We ran r2SCAN+rVV10, against HSE06's band edges on an interstitial H atom in tricalcium diantimonide (Pnma, no. 62) and found that its defect's donor level, below the conduction-band bottom is 1.22 eV, its interstitial hydrogen's acceptor level above the valence-band top is 0.32 eV and its defect's deepest level, from the nearer band edge is 0.32 eV.
When a C atom occupying a N lattice site in Li5SiN3 (C222_1, no. 20) is calculated with r2SCAN, against HSE06's band edges, the defect's donor level, below the conduction-band bottom is 3.63 eV, the dopant's acceptor level above the valence-band top is 1.78 eV and the defect's deepest level, from the nearer band edge is 1.78 eV.
When a Be atom occupying an Al lattice site in Al2H3F3 (R32, no. 155) is calculated with r2SCAN, against HSE06's band edges, the defect's donor level, below the conduction-band bottom is 2.00 eV, the dopant's acceptor level above the valence-band top is 3.51 eV and the defect's deepest level, from the nearer band edge is 2.00 eV.
When an interstitial H atom in LiCu2I3 (P3m1, no. 156) is calculated with r2SCAN+rVV10, against HSE06's band edges, the defect's donor level, below the conduction-band bottom is 2.40 eV, the interstitial hydrogen's acceptor level above the valence-band top is 0.64 eV and the defect's deepest level, from the nearer band edge is 0.64 eV.